First-principles data

Within transition-state theory on ωB97M-V//r²SCAN+rVV10, H2O adsorbed on a full inhibitor layer of pivalic acid (bound by tBuCOOH + OH* → C5H9O2* + H2O; 2.8 per nm²) on a-SiO2 (4.1 OH/nm²) (1.45 nm² of surface per supercell) (remark: r2SCAN+rVV10 missed its lab check on layers' densities and losses; one patch of a glass that a learned potential made; the slab has a lower form) is found to have an Arrhenius activation energy of molecular desorption at 250 °C of 0.38 eV, a base-10 logarithm of the rate constant for desorption of the intact molecule in s⁻¹ at 150 °C of 10.0, a base-10 logarithm of the rate constant for desorption of the intact molecule in s⁻¹ at 250 °C of 10.9, a base-10 logarithm of the rate constant for desorption of the intact molecule in s⁻¹ at 350 °C of 11.5 and a base-10 logarithm of the rate constant for desorption of the intact molecule in s⁻¹ at 450 °C of 11.9.